DFT results

Crystal	Case	Functional	Remark	Result
bare a-HfO₂	reaction [C6H5N]H* + MoO2Cl2 → [C6H5N]MoO2Cl* + HCl at a full inhibitor layer of aniline (bound by aniline → C6H6N* + H*; 1.7 per nm²), less one molecule per cell,, 1.19 nm² periodic slab, gas held at 10 Pa	transition-state theory on r2SCAN+rVV10	not checked against measurements; one patch of a glass that a learned potential made; the reference layer relaxed to a lower form; with estimated vibrations	base-10 logarithm of the reactive sticking coefficient, 400 °C 0.0
TiN(111) surface with a full O monolayer at bulk-continuation N sites, one in three O present as O-H	reaction C5H13O3Si* + H2 → C5H14O3Si + H* at a full inhibitor layer of trimethoxy(propyl)silane (bound by Si(nPr)(OMe)3 + H* → SiC5H13O2* + CH4O; 1.8 per nm²), simulation cell cross-section 1.62 nm²	rev-vdW-DF2//r2SCAN+rVV10	r2SCAN+rVV10 missed its lab check on layers' densities and losses	activation barrier relative to the adsorbed state 2.49 eV; saddle-point energy relative to the isolated reactants 2.38 eV; reaction energy from the separated reactants to the adsorbed products 1.23 eV; ΔE, separated reactants → separated products 2.38 eV; by-product desorption energy 1.15 eV
bare (110) face of tungsten	reaction Mo(CO)6 → Mo(CO)5* + CO* at a full inhibitor layer of aniline (bound by aniline → C6H6N* + ½ H2; 2.7 per nm²), less one molecule per cell,, simulation cell cross-section 1.48 nm²	rev-vdW-DF2//r2SCAN+rVV10	not checked against measurements; other bonds change too	reaction energy from the separated reactants to the adsorbed products -3.72 eV
amorphous SiO₂ with 4.1 OH per 100 Å² of surface	reaction O-[C10H23Si]* + Hf(NMe2)4 → O-Hf(NMe2)3* + [C10H23Si]NMe2 (Hf(NMe2)4 = tetrakis(dimethylamido)hafnium) at a full inhibitor layer of (dimethylamino)dimethyl(octyl)silane (bound by SiMe2(nOct)(NMe2) + H* → SiC10H23* + C2H7N; 2.8 per nm²), less one molecule per cell,, simulation cell cross-section 1.45 nm²	r2SCAN+rVV10	an unconfirmed saddle; one patch of a glass that a learned potential made; the reference layer relaxed to a lower form; the slab has a lower form	Bader partial charge on the reacting O atom in the transition-state structure -1.68 e; Bader partial charge on the reacting Si atom in the transition-state structure 2.94 e; Bader partial charge on the reacting Hf atom in the transition-state structure 2.45 e; Bader partial charge on the reacting N atom in the transition-state structure -1.23 e
bare (100) face of copper	reaction C4H9S* → C4H8 + SH* at a full inhibitor layer of butanethiol (bound by BuSH → C4H9S* + ½ H2; 5.9 per nm²), simulation cell cross-section 1.01 nm²	transition-state theory on r2SCAN+rVV10	this method missed its lab check on layers' densities and losses; the loss may only thin the layer; with estimated vibrations	common logarithm of the net per-site reaction rate in s⁻¹ at 150 °C, competition from other reactions ignored -4.5; common logarithm of the net per-site reaction rate in s⁻¹ at 250 °C, competition from other reactions ignored -1.1; common logarithm of the net per-site reaction rate in s⁻¹ at 350 °C, competition from other reactions ignored 1.2; common logarithm of the net per-site reaction rate in s⁻¹ at 450 °C, competition from other reactions ignored 2.9
bare Ru(10-10)	MoF6 adsorbed, 0.92 nm² cell, gas at 10 Pa	transition-state theory on rev-vdW-DF2//r2SCAN+rVV10	this method missed its lab check on desorption; its electronic state is in doubt; r2SCAN+rVV10's magnetism here may be an artefact	log10 of the equilibrium site occupancy (fraction of sites) by the intact molecule at 250 °C, neglecting reactions 0.0